Formula	Symmetry	Theory	Remark	Enthalpy of formation [eV/atom]
SnGe4C	P3m1	WC	doubtful: it includes the strain energy of another functional's geometry	0.52